Calculated properties

We ran BEEF-vdW on a Br_Se center (site 4 of 4) in Al1 Se1 [P6_3mc, No. 186] (site fraction 1/24) and found that its net spin magnetic moment per cell is 0.969 μ_B and its largest on-site spin moment is 0.030 μ_B. We ran PET-OMat-S (machine-learned potential) on Ba1 Bi2 Li2 Sr1 [C2/m, No. 12] and found that its volume per atom is 31.9 Å^3/atom. When the Ba1 F6 Ti1(11-20) surface [R-3m, No. 166] (7.4 Å thick layer) is calculated with vdW-DF3-opt2, the calculated minimum vertical band gap is 4.926 eV. When Sr1 Tl3 [Pm-3m, No. 221] is calculated with HSE06, the electronic DOS in a window of about ±0.2 eV centered on the Fermi energy is 0.546 states/eV per atom and the average Fermi velocity is 9.541 10⁵ m/s. We ran LDA+U on the (100) surface of Gd2Au2Sn [P4/mbm] (3.9 Å film) (remark: doubtful: it includes the strain energy of another functional's geometry) and found that its E_surf is 1.32 J m⁻². We ran r2SCAN on the As3 Cd4 Na1(11-20) surface [R-3m, No. 166] (8.9 Å thick layer) and found that its E_vac − E_CBM is 4.22 eV. When In2 O1 Y6 [Fm-3m, No. 225] is calculated with r²SCAN+rVV10, the electronic DOS in a window of about ±0.4 eV centered on the Fermi energy is 0.859 states/eV per atom. We ran r2SCAN on Sn substituting for In (site 6 of 7) in In7GaAs6Sb2 [Pm] (1 in 14) (remark: doubtful) and found that its substitutional energy is 1.02 eV. We ran HSE06 on the hcp Ba(10-10) surface [P6_3/mmc, No. 194] (15.0 Å thick layer) and found that its work function is 2.33 eV. In the lab, Ba (bcc, Im-3m) shows a work function of 2.52 eV. When a two-dimensional structure of H4 I1 P1 [P4/nmm, No. 129] (thickness of 2 layers) is calculated with HSE06+D3, the separation of the outermost nuclei along the surface normal is 9.222 Å and the average layer spacing d_avg is 4.556 Å. We ran HSE12s on the Al2 As3 In1(110) surface [Cmc2_1, No. 36] (12.3 Å thick layer) and found that its ionization energy is 5.70 eV. When Al8 Cu1 [I4/mmm, No. 139] is calculated with PET-OMAD-S (machine-learned potential), the Voigt–Reuss–Hill shear modulus is 35.77 GPa, the VRH-averaged elastic modulus E is 93.54 GPa, the single-crystal elastic constant C11 is 130.6 GPa, the single-crystal elastic constant C12 is 53.25 GPa, the single-crystal elastic constant C13 is 58.85 GPa and the single-crystal elastic constant C33 is 125.8 GPa. When a neutral K vacancy (site 3 of 3) in RbK3Ag2Sb2 [Pm] (32-atom cell) is calculated with TPSSh, the calculated maximum bandgap in the neighbourhood of the Fermi energy is 1.284 eV and the largest on-site spin moment is 0.124 μ_B. We ran LDA on the Sb1 Sc1 Se1(110) surface [P4/nmm, No. 129] (13.4 Å thick layer) (remark: doubtful: it includes the strain energy of another functional's geometry) and found that its E_surf is 0.64 J m⁻². When Br4 Cs1 O2 Pu1 Rb1 [Cm, No. 8] is calculated with r2SCAN (remark: doubtful: it includes the strain energy of another functional's geometry), the formation energy per atom is -2.17 eV per atom. We ran r2SCAN on Al3 Ga2 N1 P4 [Imm2, No. 44] and found that its conduction-band effective mass is 0.44 m₀.